[optB88-vdW//rev-vdW-DF2] the reaction Rh(CH2CHCH2)2(CH2CHCH)* → Rh(CH2CHCH2)2* + CH2CHCH* on Al/Rh-terminated RhAl(110) (remark: the same calculation in rev-vdW-DF2 missed its lab check): ETS − EIS, with the adsorbed reactant as initial state = 0.48 eV